Calculated properties

| Formula | Space group | Case | Functional | Result |
|---|---|---|---|---|
| WMoSeTe3 | - | Bi substituting for Te (site 1 of 3) in a sheet, 1 in 18 | GGA-PBEsol | substitution energy 1.53 eV |
| ThNAt | P4/nmm, tetragonal | two-dimensional crystal, 1L | rVV10 | electron affinity 3.15 eV |
| Pt2BiTe3 | P-3m1, trigonal | Sn_Bi, site fraction 1/6 | HSE | substitution energy -0.12 eV |
| PdAg4Zn5 (101) surface | P4/mmm, tetragonal | slab thickness = 9.1 Å | r²SCAN | surface energy 1.22 J/m² |